Computed values

V4Fe4BiSb3 (P-43m) by DFT-PBEsol (remark: doubtful: the gap is so narrow that the bands may be inverted) → effective mass of electrons 0.55 m_0
Zn4TeSeS2 (P-42m) by SCAN → effective mass of electrons 0.16 m_0
CrSiTe3 (R-3), sheet, 1 layer by rev-vdW-DF2 → effective mass of electrons 0.64 m_0
Sc2Ge2S5 (P-3m1) by r2SCAN+rVV10 → effective mass of electrons 0.40 m_0
Sn2GeSeTe2 (P3m1) by GLLB-SC → effective mass of electrons 0.31 m_0
In3Al3SbP5 (Cm) by DFT (LDA) (remark: doubtful) → effective mass of electrons 0.11 m_0
Mg4SnGeSi2N8 (P1) by rVV10 → effective mass of electrons 0.29 m_0
BaSrF2Cl2 (Imma) by DFT-PBEsol → effective mass of electrons 0.58 m_0
In4Se3S (C2/m) by PBE+D3(BJ) → effective mass of electrons 0.09 m_0
ThSiO4 (I41/amd) by DFT (LDA) → effective mass of electrons 1.16 m_0
InGaAl2O6 (P1) by mBJ → effective mass of electrons 0.41 m_0
MgZnSc4S8 (F-43m) by mBJ → effective mass of electrons 0.53 m_0